Simulation summary

Calculations on MnCu2Ga [P4/mmm, tetragonal] with rSCAN (remark: not the ground state) yield a density of states within about 0.2 eV of the Fermi level of 0.509 states/eV per atom, a mean Fermi velocity of 6.041 10⁵ m/s, a spin polarisation near the Fermi level of -37.84 % and a largest spin moment on one atom of 3.764 μB.